Calculated properties

We ran ωB97M-V//r2SCAN+rVV10 on the reaction Mo(NtBu)2(NMe2)* + H2 → MoH(NtBu)(NHtBu)(NMe2)* on β-Si3N4(0001) with 6.0 OH and 6.0 NH per nm², carrying the product of O-H* + Mo(NtBu)2(NMe2)2 → O-Mo(NtBu)2(NMe2)* + HNMe2 (1.50 nm² supercell) (remark: not checked against measurements; a lower path may exist; the precursor's own reaction is doubtful; the slab has a lower form) and found that its E_TS − E_IS, with the adsorbed state as initial state (IS) is 1.70 eV and its transition-state energy referenced to the reactants at infinite separation is 1.61 eV.

We ran optB88-vdW//r2SCAN+rVV10 on the reaction Hf(OtBu)4 → Hf(OtBu)3* + OtBu* (Hf(OtBu)4 = tetrakis(tert-butoxo)hafnium) on amorphous Al2O3 bearing 7.2 fluorine atoms per square nanometer (2.22 nm² supercell) (remark: r2SCAN+rVV10 missed its lab check on barriers; a higher saddle may lie on the way; an unconfirmed saddle; includes a rearrangement of the surface; one patch of a glass that a learned potential made; the slab has a lower form) and found that its E_TS − E_IS, with the adsorbed state as initial state (IS) is 0.22 eV.

When the reaction O-[C3H9Si]* + Mn(iPr-amd)2 → O-Mn(iPr-amd)* + [C3H9Si]iPr-amd (Mn(iPr-amd)2 = bis(N,N'-diisopropylacetamidinato)manganese) at a full inhibitor layer of (dimethylamino)trimethylsilane (bound by SiMe3(NMe2) + H* → SiC3H9* + C2H7N; 2.8 per nm²), less one molecule per cell, on amorphous SiO2 surface with an OH density of 4.1 nm⁻² (1.45 nm² supercell) is calculated with ωB97M-V//r2SCAN+rVV10 (remark: not checked against measurements; a higher saddle may lie on the way; an unconfirmed saddle; crowded by its periodic images; one patch of a glass that a learned potential made; the slab has a lower form), the E_TS − E_IS, with the adsorbed state as initial state (IS) is 2.74 eV.

When the reaction Si-H* + Hf(MeCp)2Me(OMe) → Si-OMe* + HfH(MeCp)2Me (Hf(MeCp)2Me(OMe) = methoxo(methyl)bis(methylcyclopentadienyl)hafnium) on Si(100)-(2×1), with one H on each dimer atom (1.18 nm² cell) is calculated with optB88-vdW//r2SCAN+rVV10 (remark: r2SCAN+rVV10 missed its lab check on barriers; a higher saddle may lie on the way; an unconfirmed saddle), the E_TS − E_IS, with the adsorbed state as initial state (IS) is 1.51 eV and the transition-state energy referenced to the reactants at infinite separation is 0.61 eV.